DFT results

compound, system, method, remark, total spin magnetization in charge state 0 [μ_B], "nearest-neighbor distance of the Si atom, to C, charge state 0 [Å]", IAO-based partial atomic charge on Si at total charge 0 [e]
"Si_C defect near the SiO2/4H-SiC interface, polar-face model 3", "interface 2: SiO2 on the (000-1) C-polar face of 4H-SiC, site 3.0 Å into the 4H-SiC, 4 Si neighbours", HSE06, one site in one model, 0.00, 1.920, 0.04